MoBa3O6 [No. 12], ε_biax = +2% in the (010) plane
functional: r2SCAN+D3(BJ)
static dielectric constant: 38.1

LuZnRbBr6 [No. 149]
functional: PBEsol
static dielectric constant: 8.0

CsO4I [I41/amd]
functional: PBEsol
static dielectric constant: 7.6

BeRb4As2 [No. 166]
functional: PBEsol
remark: doubtful
static dielectric constant: 8.6